Computed values

DFT-PBE run on RbSbF6 [Cmcm] finished: crystal density = 2.18 g/cm3, formation energy ΔEcp relative to the most competing phases = 12 meV/atom, cohesive energy Ec = 3.84 eV/atom
r2SCAN+U+rVV10 run on trigonal NiMn12Cl26 [P-3] finished: crystal density = 3.15 g/cm3, formation energy ΔEcp relative to the most competing phases = 14 meV/atom
r2SCAN+rVV10 run on PaO2I [P-3m1] finished: crystal density = 8.04 g/cm3, formation energy ΔEcp relative to the most competing phases = 84 meV/atom, cohesive energy Ec = 6.53 eV/atom
DFT-r2SCAN run on orthorhombic Sr2ScAlO5 [Ima2] finished: crystal density = 4.39 g/cm3, cohesive energy Ec = 6.23 eV/atom
r2SCAN+rVV10 run on In2Se2S [R-3m] finished: crystal density = 5.69 g/cm3, formation energy ΔEcp relative to the most competing phases = 34 meV/atom, cohesive energy Ec = 3.43 eV/atom
DFT-r2SCAN run on LuNiBC [P4/nmm] finished: crystal density = 9.38 g/cm3, cohesive energy Ec = 6.34 eV/atom, density of states at the Fermi level = 0.16 per eV per atom
DFT-r2SCAN run on BaReF6 [R-3] finished: crystal density = 6.29 g/cm3, formation energy ΔEcp relative to the most competing phases = -95 meV/atom, cohesive energy Ec = 4.98 eV/atom
DFT-r2SCAN run on Rb5TlO4 [P21212] finished: crystal density = 4.83 g/cm3, formation energy ΔEcp relative to the most competing phases = 36 meV/atom, cohesive energy Ec = 2.88 eV/atom